## Ga<sub>2</sub>N<sub>2</sub>OSZn<sub>2</sub> in Pm
hybrid DFT (HSE06) results
mean electron effective mass: 0.19 m_e